Simulation summary

[r²SCAN] CaRu4P12 (Im-3) (remark: metallic, and in good metals electrons carry most of the heat): bulk over shear modulus = 1.74, longitudinal sound speed = 7.58 km/s, transverse sound speed = 4.33 km/s, mean sound speed = 4.81 km/s, Debye temperature = 575 K, minimum lattice thermal conductivity = 1.5 W/(m K)
[r2SCAN+rVV10] La4BiSbSe2 (P2/m): volume = 32 Å³/atom
[r²SCAN] CeAu3Al7 (R-3c): colour CIELAB (L*) = 80, colour CIELAB (a*) = 0.00, colour CIELAB (b*) = 1, colour CIELAB (C*) = 1
[r²SCAN] Lu2Ni12P7 (P-6): interband ε2 (3 eV) = 11, interband ε2 (5 eV) = 7.2